First-principles data

Formula & Symmetry & Functional & Bulk resistivity times mean free path along the axis where the product is largest [×10⁻¹⁶ Ω m²] \\
\hline
La$_3$TaPd$_{12}$ & P4/mmm & r²SCAN & 55.7 \\